crystal & space group & theory & spectral position of the reflectivity minimum [nm] & dip reflectance [%] \\
\hline
Mg$_{4}$S$_{5}$Y & I4/mmm & r2SCAN & 650 & 7 \\
Ag$_{4}$In$_{2}$LaMg & R$\bar{3}$m & r2SCAN & 520 & 51 \\
GaYZr & I4/mmm & r2SCAN & 470 & 37 \\
InMgSr & P4/nmm & r2SCAN & 420 & 45 \\
AlCaGa$_{2}$ & Pnma & r2SCAN & 720 & 50 \\
praseodymium tetraboride & P4/mbm & r2SCAN & 540 & 31 \\
RuSc$_{3}$Te$_{2}$Zr$_{3}$ & P$\bar{6}$2m & r2SCAN & 480 & 41 \\
BaSr2Al4 & Immm & r2SCAN & 430 & 39 \\
ordered SrGa$_{1.5}$Al$_{0.5}$ & P$\bar{6}$m2 & r2SCAN & 510 & 29 \\
Ag$_{5}$AuSc$_{6}$ & Cmmm & r2SCAN & 530 & 30 \\
Pd$_{4}$Ti$_{5}$V & P4/mmm & r2SCAN & 450 & 46 \\
AlMnPt$_{2}$ & P4/mmm & r2SCAN & 420 & 53 \\
GeSr$_{2}$Zn$_{3}$ & Fmmm & r2SCAN & 440 & 29 \\
Ho$_{6}$Zn$_{23}$ & Fm$\bar{3}$m & r2SCAN & 480 & 56 \\
N$_{5}$ScZr$_{4}$ & I4/m & r2SCAN & 400 & 6 \\
Hf$_{3}$MgRu$_{4}$ & P4/mmm & r2SCAN & 460 & 44 \\
Ti5VZn2 & I4/mmm & r2SCAN & 430 & 48 \\
La2RhGa4Sn2 & I4/mmm & r2SCAN & 540 & 52 \\
MgP$_{6}$Sc$_{5}$ & C2/m & r2SCAN & 510 & 34 \\
Ge$_{2}$RhSc$_{2}$ & P4/mbm & r2SCAN & 530 & 45 \\
RuCuAl2 & P4/mmm & r2SCAN & 410 & 36 \\
MnPtRuZn & F$\bar{4}$3m & r2SCAN & 420 & 51 \\
SiTaV & P$\bar{6}$2m & r2SCAN & 390 & 47 \\
ScVSi & P4/nmm & r2SCAN & 480 & 50 \\